Simulation summary

With DFT (r2SCAN), we obtain for Ag at the symmetric tilt GB in hcp Ru with boundary plane (11-22) and tilt axis [1-100] (1.06 solute atoms per nm²) (remark: this method missed its lab check) a segregation energy from its most stable site in bulk Ru (negative if bound) (most stable site) of -0.47 eV.